First-principles data

AuCd-type NbPt, sheared by +3.6% between the [010] and [001] axes by r²SCAN => mean nearest-neighbor separation 2.774 angstrom, shortest bond length from Pt to its first coordination sphere 2.774 angstrom, longest Pt–X distance (X = first-shell neighbor) 2.965 angstrom
cubic Mg1 S4 V2 in Fd-3m, No. 227, ↑↑ spin arrangement by LDA => highest spin moment of any atom 1.643 Bohr magnetons